First-principles data

TaBiPb2O6 [No. 225] | r2SCAN meta-GGA | E_f: -1.75 eV/atom
cadmium tin diarsenide [No. 166] | SevenNet-l3i5 (machine-learned potential) | bulk modulus: 62 GPa
Ni7CoSiGe7 [No. 8], (100)-plane biaxial strain: +2.25% | DFT (PBEsol) (remark: doubtful: the average over energy may be far from the value at the Fermi level itself, and can even change the other way) | average DOS within approximately ±0.4 eV of the Fermi level: 0.358 states/eV per atom
ScSb3Te6, sheet | DFT (PBEsol) (remark: doubtful) | electron affinity χ: 4.49 eV
NiAs-type magnesium telluride, (10-10)-plane biaxial strain: +1% | DFT (PBEsol) | electron effective mass m*: 0.28 m₀
Nb3Zr [No. 65], (001)-plane biaxial strain: -2.4% | PET-OMat-S (machine-learned potential) | elastic strain energy: 6.852 meV atom⁻¹ | mean in-plane normal stress in the tension-positive convention: -2.226 GPa
RuPbO3Se [No. 38] | SevenNet-l3i5 (machine-learned potential) (remark: doubtful: it relaxed to a cell whose proportions differ from the given one's by over 8%) | volume: 16.5 Å³ per atom
ZrSi7C8 [No. 6] | TPSS | orientationally averaged effective hole mass (harmonic average): 1.091 m₀
NiCuAl2 [P4/mmm], +1.2% biaxial strain in the (001) plane | PW91 | average DOS within approximately ±0.2 eV of the Fermi level: 0.254 states/eV per atom | average band velocity magnitude at EF: 8.685 10⁵ m/s | elastic strain energy: 1.805 meV atom⁻¹ | mean in-plane normal stress in the tension-positive convention: 1.607 GPa
Ge2V2Te5 [No. 164] | rVV10 (remark: without LO-TO splitting) | ω_max(Γ): 177 cm⁻¹
Sn3SSeTe [No. 107], (100)-plane biaxial strain: -1% | DFT (PBEsol) | elastic strain energy: 1.239 meV atom⁻¹ | mean in-plane normal stress in the tension-positive convention: -0.735 GPa
SnGeSSe, sheet, +4% biaxial strain in its plane | LAK (remark: doubtful) | electron affinity χ: 3.41 eV